r2SCAN+rVV10 gives a surface Hf atom (bonded to 6 O, and to O of the adsorbate; 1.6 Å below the adsorbate-free surface's top heavy atom; one of 2 alike) beside intact adsorbed RuO4 on hydroxylated (-111) surface of monoclinic HfO2 with 2.3 terminal and 2.3 bridging OH groups per nm² (surface concentration Γ = 0.76 nm⁻²) a shortest bond length Hf-O of 2.02 Å, a longest bond length Hf-O of 2.24 Å and a bond length Hf-O (to the adsorbate) of 2.14 Å.